## ordered In0.4Al0.6P0.2As0.8 [R3m], neutral arsenic vacancy (next to 4 In), 40 atoms per supercell
r2SCAN results
largest local spin magnetic moment μ_spin: 0.096 μ_B

## La3LuO6 [Pm], neutral lanthanum vacancy (site 2 of 3), 30 atoms per supercell
r2SCAN results
largest local spin magnetic moment μ_spin: 0.658 μ_B

## Zn14MgSi13O42 [R3]
PBEsol results
largest local spin magnetic moment μ_spin: 0.117 μ_B

## Na2AuCoO4 (010) [Amm2], 5.4 Å thin film
HISS results
remark: not the ground state
largest local spin magnetic moment μ_spin: 1.782 μ_B

## CsTlIn2I4 [P2/m], neutral indium vacancy (site 1 of 2), 32 atoms per supercell
r2SCAN results
largest local spin magnetic moment μ_spin: 0.085 μ_B

## LiO [P42/mnm], neutral interstitial hydrogen, 32 atoms per supercell
r2SCAN+D3(BJ) results
largest local spin magnetic moment μ_spin: 0.151 μ_B

## delafossite YCuO2 [R-3m], molybdenum at the copper position, substituted fraction x = 1/13
HSE06 results
remark: doubtful: two programs disagree under PBEsol
largest local spin magnetic moment μ_spin: 2.510 μ_B

## K2Ni3S4 [Fddd], (010) surface, 5.0 Å film
r2SCAN results
largest local spin magnetic moment μ_spin: 0.781 μ_B

## LiMnF4 (110) [P21/c], 8.5 Å thin film
WC results
largest local spin magnetic moment μ_spin: 3.622 μ_B

## LiMnIrO6 (11-20) [P312], 5.0 Å thin film
HSE06 results
largest local spin magnetic moment μ_spin: 1.714 μ_B

## Ca2TeCl2 [P-3m1], bromine at the tellurium position, substituted fraction x = 1/6
HLE17 results
largest local spin magnetic moment μ_spin: 0.059 μ_B

## MgV2ZrO6 [R3]
r2SCAN+rVV10 results
largest local spin magnetic moment μ_spin: 1.647 μ_B